Computed values

Task: estimate the LDA on r2SCAN+rVV10 geometries result for an (010)-oriented 180° domain boundary in polar orthorhombic ZrO2, space group Pca2_1 (with the tetragonal pattern reversed and the polar layers in register, which is locally Pbca, strained across the polar axis by 0% along a and +1.5% along b) (remark: not checked against measurements).
Answer: domain-wall energy -13.5 mJ/m² and Em of the whole wall for one step, with O retained in its cation tetrahedron 446.0 mJ/m²

Q: What does DFT (PBEsol) give for an (100)-oriented 180° domain boundary in polar orthorhombic Hf0.5Zr0.5O2, space group Pca2_1 (with the tetragonal pattern reversed and the polar layers in register, cations ordered in planes that alternate along a) (remark: not checked against measurements)?
A: The domain-wall energy is 241.3 mJ/m², the domain-wall propagation barrier for one step of the whole wall, O crossing the cation plane is 51.0 mJ/m² and the change in P across the wall, with O moving through the cation plane is 133.9 μC/cm2.

Q: What does LDA on r2SCAN+rVV10 geometries give for the 180° domain wall on (110) in tetragonal BaTiO3 (at -3% biaxial strain across the polar axis) (remark: not checked against measurements)?
A: The domain-wall energy is 43.9 mJ/m².

Q: What does r2SCAN meta-GGA give for the 180° domain wall on (21-30) in wurtzite ZnSe (an IDB* with a kink every 2½ cells, whose step moves those kinks, at -3% biaxial strain across the polar axis) (remark: not checked against measurements)?
A: The domain-wall energy is 196.5 mJ/m², the Ea for one-step motion of the whole domain wall, per unit area is 97.3 mJ/m² and the polarization change across the domain wall is 124.2 μC/cm2.